Q: What does r²SCAN+U give for NiCr3(SO4)6 (R3, rhombohedral)?
A: The mean on site force constant (Ni) is 187 N/m, the mean on site force constant (Cr) is 363 N/m, the mean on site force constant (S) is 1125 N/m and the mean on site force constant (O) is 366 N/m.

Task: estimate the DFT-r2SCAN result for Na2ZnSi2O6 (Fdd2, orthorhombic).
Answer: mean on site force constant (Na) 57 N/m, mean on site force constant (Zn) 204 N/m, mean on site force constant (Si) 745 N/m and mean on site force constant (O) 322 N/m

Task: estimate the r²SCAN+U result for BaCoP2O7 (P-1, triclinic).
Answer: mean on site force constant (Ba) 92 N/m, mean on site force constant (Co) 177 N/m, mean on site force constant (P) 1014 N/m and mean on site force constant (O) 350 N/m

Q: What does r²SCAN+rVV10 give for Cu2CdSnTe2Se2 (Fmm2, orthorhombic)?
A: The mean on site force constant (Cu) is 62 N/m, the mean on site force constant (Cd) is 79 N/m, the mean on site force constant (Sn) is 156 N/m, the mean on site force constant (Te) is 126 N/m and the mean on site force constant (Se) is 115 N/m.